DFT results

With DFT-PBEsol, we obtain for RbNaSe (P4/nmm) a bulk modulus of 21 GPa. With r2SCAN+rVV10, we obtain for Ag2CuZn (P4mm) a bulk modulus of 124 GPa.